First-principles data

Q: What does r²SCAN give for CaCuSF (space group P4/nmm)?
A: The high-frequency dielectric constant is 5.13, the lattice contribution to the static dielectric constant is 8.81, the refractive index is 2.27, the double refraction is 0.326, the reflectivity below the band gap is 0.150 and the electronic polarizability is 8.30 Å³ per formula unit.

Q: What does r2SCAN+U and HSE06 give for tetragonal K3Ni2F7 (space group #139)?
A: The high-frequency dielectric constant is 2.17, the lattice contribution to the static dielectric constant is 3.81, the refractive index is 1.47, the double refraction is 0.010, the reflectivity below the band gap is 0.037 and the electronic polarizability is 11.4 Å³ per formula unit.

Task: estimate the r²SCAN result for cubic Tb3Cu3Sb4 (space group #220).
Answer: high-frequency dielectric constant 22.9, lattice contribution to the static dielectric constant 7.43, refractive index 4.79, double refraction 0.000, reflectivity below the band gap 0.428 and electronic polarizability 45.9 Å³ per formula unit

Q: What does HSE give for Cu2GaAlS4 (space group I-42m)?
A: The high-frequency dielectric constant is 5.88, the refractive index is 2.43, the double refraction is 0.057, the reflectivity below the band gap is 0.173 and the electronic polarizability is 21.8 Å³ per formula unit.

Task: estimate the HSE result for monoclinic Ba2ErCl7 (space group #14).
Answer: high-frequency dielectric constant 3.11, refractive index 1.76, double refraction 0.020, reflectivity below the band gap 0.076 and electronic polarizability 26.9 Å³ per formula unit

Q: What does r²SCAN give for Na4Zr2Si3O12 (space group R-3c)?
A: The high-frequency dielectric constant is 2.93, the lattice contribution to the static dielectric constant is 8.97, the refractive index is 1.71, the double refraction is 0.032, the reflectivity below the band gap is 0.069 and the electronic polarizability is 25.2 Å³ per formula unit.
In experiments on it, the refractive index is 1.715 (at 589 nm, middle principal value).

Q: What does r2SCAN and PBEsol+U give for monoclinic NiCr2S4 (space group #12)?
A: The high-frequency dielectric constant is 14.3, the lattice contribution to the static dielectric constant is 5.21, the refractive index is 3.78, the double refraction is 0.319, the reflectivity below the band gap is 0.339 and the electronic polarizability is 22.0 Å³ per formula unit.

Task: estimate the r2SCAN+U and HSE06 result for monoclinic SrCoTeO5 (space group #15).
Answer: high-frequency dielectric constant 3.58, lattice contribution to the static dielectric constant 7.79, refractive index 1.89, double refraction 0.060, reflectivity below the band gap 0.095 and electronic polarizability 12.0 Å³ per formula unit

Task: estimate the HSE result for orthorhombic La2HfSe5 (space group #62).
Answer: high-frequency dielectric constant 8.76, refractive index 2.96, double refraction 0.095, reflectivity below the band gap 0.245 and electronic polarizability 34.5 Å³ per formula unit

Q: What does HSE give for SrCoOSe (space group P63mc)?
A: The high-frequency dielectric constant is 4.82, the refractive index is 2.20, the double refraction is 0.187, the reflectivity below the band gap is 0.140 and the electronic polarizability is 10.7 Å³ per formula unit.

Q: What does HSE give for orthorhombic HoFeO3?
A: The high-frequency dielectric constant is 4.97, the refractive index is 2.23, the double refraction is 0.055, the reflectivity below the band gap is 0.145 and the electronic polarizability is 7.57 Å³ per formula unit.
Measurements on it find a size of the birefringence of 0.042 (orthorhombic perovskite, at 633 nm).

Q: What does r2SCAN and r2SCAN+rVV10 give for rocksalt RbH (space group #225)?
A: The high-frequency dielectric constant is 2.66, the lattice contribution to the static dielectric constant is 4.44, the refractive index is 1.63, the double refraction is 0.000, the reflectivity below the band gap is 0.058 and the electronic polarizability is 4.48 Å³ per formula unit.

Q: What does HSE give for orthorhombic CsNiPdF5 (space group #74)?
A: The high-frequency dielectric constant is 2.61, the refractive index is 1.62, the double refraction is 0.043, the reflectivity below the band gap is 0.055 and the electronic polarizability is 10.7 Å³ per formula unit.

Task: estimate the r2SCAN+U and HSE06 result for Na3Li3Fe2F12 (space group Ia-3d).
Answer: high-frequency dielectric constant 2.03, lattice contribution to the static dielectric constant 4.10, refractive index 1.42, double refraction 0.000, reflectivity below the band gap 0.031 and electronic polarizability 14.2 Å³ per formula unit

Task: estimate the HSE result for Gd3BiO7 (space group P-1).
Answer: high-frequency dielectric constant 4.32, refractive index 2.08, double refraction 0.052, reflectivity below the band gap 0.123 and electronic polarizability 19.8 Å³ per formula unit

Task: estimate the HSE result for rhodonite (MnSiO3).
Answer: high-frequency dielectric constant 2.99, refractive index 1.73, double refraction 0.014, reflectivity below the band gap 0.072 and electronic polarizability 5.55 Å³ per formula unit
Experimentally, MnSiO3 (P-1) has a refractive index of 1.73 (rhodonite, at 589 nm, single value for birefringent mineral) and a size of the birefringence of 0.011 (rhodonite, single crystal, at 589 nm).

Task: estimate the r2SCAN and HSE06 result for monoclinic Ca11Mn2N10 (space group #8).
Answer: high-frequency dielectric constant 5.08, lattice contribution to the static dielectric constant 13.6, refractive index 2.25, double refraction 0.232, reflectivity below the band gap 0.149 and electronic polarizability 55.6 Å³ per formula unit

Q: What does r2SCAN and r2SCAN+rVV10 give for orthorhombic Sr2GeSe4 (space group #40)?
A: The high-frequency dielectric constant is 5.53, the lattice contribution to the static dielectric constant is 5.49, the refractive index is 2.35, the double refraction is 0.080, the reflectivity below the band gap is 0.163 and the electronic polarizability is 28.9 Å³ per formula unit.

Q: What does HSE give for hexagonal LaF3 (space group #194)?
A: The high-frequency dielectric constant is 2.63, the refractive index is 1.62, the double refraction is 0.004, the reflectivity below the band gap is 0.056 and the electronic polarizability is 4.62 Å³ per formula unit.
As measured, LaF3 (P-3c1) has a refractive index of 1.6 (single crystal, at 550 nm, birefringent).

Q: What does r2SCAN and r2SCAN+rVV10 give for monoclinic BaAg2SiTe2Se2 (space group #5)?
A: The high-frequency dielectric constant is 7.59, the lattice contribution to the static dielectric constant is 9.50, the refractive index is 2.76, the double refraction is 0.269, the reflectivity below the band gap is 0.219 and the electronic polarizability is 37.3 Å³ per formula unit.

Q: What does HSE give for rhombohedral CdSe (space group #160)?
A: The high-frequency dielectric constant is 6.00, the refractive index is 2.45, the double refraction is 0.011, the reflectivity below the band gap is 0.177 and the electronic polarizability is 8.48 Å³ per formula unit.
Measurements on CdSe (P63mc) find an electronic permittivity of 6, a refractive index of 2.542 (at 1014 nm) and a size of the birefringence of 0.0195 (single crystal, at 2600 nm).

Q: What does HSE give for beta-HfB2O5?
A: The high-frequency dielectric constant is 3.61, the refractive index is 1.90, the double refraction is 0.022, the reflectivity below the band gap is 0.096 and the electronic polarizability is 7.55 Å³ per formula unit.

Task: estimate the HSE result for hexagonal SrAl2O4 (space group #178).
Answer: high-frequency dielectric constant 2.69, refractive index 1.64, double refraction 0.004, reflectivity below the band gap 0.059 and electronic polarizability 8.23 Å³ per formula unit
Experiment gives SrAl2O4 (P21) a refractive index of 1.663 (at 589 nm, greatest principal value).

Task: estimate the r2SCAN and r2SCAN+rVV10 result for triclinic Rb2ZnP2Se6 (space group #2).
Answer: high-frequency dielectric constant 4.97, lattice contribution to the static dielectric constant 2.55, refractive index 2.23, double refraction 0.310, reflectivity below the band gap 0.145 and electronic polarizability 42.6 Å³ per formula unit